Computed values

r²SCAN predicts that In<sub>3</sub>(PO<sub>4</sub>)<sub>2</sub> (I-43d, cubic) has a ΔE<sub>f</sub> of -2.09 eV per atom.
PBE+U linear response predicts that CsCoO<sub>2</sub> (I-42d, tetragonal) (transition: Néel) has a θ<sub>CW</sub> (linear response) of -1104 K, a magnon band width W<sub>mag</sub> (linear-response method) of 172 meV and a linear-response magnon speed of 54.5 km/s.
evGW0 from PBE gives Li<sub>5</sub>Ga<sub>2</sub>Al<sub>3</sub>O<sub>10</sub> (C2/m, monoclinic) an evGW0 direct band gap of 8.38 eV.
optB86b-vdW predicts that Ca<sub>3</sub>InTeI<sub>5</sub> (R3m, rhombohedral) has a ΔE<sub>f</sub> of -1.43 eV per atom.
r²SCAN gives NaTa3BS4 (Pm) a total magnetic moment per atom of 0.00 μB/atom.
HSEsol gives LiAcSiS<sub>4</sub> (P3<sub>1</sub>, trigonal) a ΔE<sub>f</sub> of -1.57 eV per atom.
PBE gives Nb<sub>3</sub>Ni<sub>8</sub>Al<sub>5</sub> (Pm-3m, cubic) a ΔE<sub>f</sub> of -0.46 eV per atom.
r2SCAN+rVV10 gives Mn5Sb3O16 (P-1) a volume of 10.6 A^3/atom.
r2SCAN+rVV10 predicts that Tl<sub>2</sub>Se (P31m, trigonal) has a ΔE<sub>f</sub> of -0.42 eV per atom. Experiment gives Tl2Se (phase not stated) a formation enthalpy of -94.1 kJ/mol (298.15 K).
r²SCAN predicts that FeMoO4 (iron(II) molybdate) (I41md, #109) has a mass per unit volume of 5.53 g/cc, an energy relative to competing phases of 58 meV atom⁻¹, an atomization energy per atom of 5.49 eV per atom and a DOS at E<sub>F</sub> of 0.31 per eV per atom. In experiments on FeMoO4 (β (MnMoO4 type, monoclinic), C2/m), the density is 4.368 g/cm³ (X-ray density).
PBE gives LiIrB (Fddd) a mass per unit volume of 9.35 g/cc, an energy relative to competing phases of -143 meV atom⁻¹, an atomization energy per atom of 5.58 eV per atom and a DOS at E<sub>F</sub> of 0.10 per eV per atom.
HSE06 predicts that ordered Mg<sub>0.25</sub>Zn<sub>0.75</sub>Se (P-43m, cubic) has a computed VBM–CBM gap of 2.58 eV.
r2SCAN+rVV10 gives RbICl4 (I4/mcm) a volume of 31.6 A^3/atom.
r²SCAN gives K<sub>3</sub>ZnP<sub>2</sub>H (Cm, monoclinic) a volume of 32.3 A^3/atom.
r²SCAN gives Mn<sub>2</sub>Ni<sub>4</sub>GaGe (R-3m, rhombohedral) a volume of 12.0 A^3/atom.
PBE gives TiCuIn (F-43m, cubic) a mass per unit volume of 6.77 g/cc, an energy relative to competing phases of 83 meV atom⁻¹, an atomization energy per atom of 3.76 eV per atom and a DOS at E<sub>F</sub> of 0.098 per eV per atom.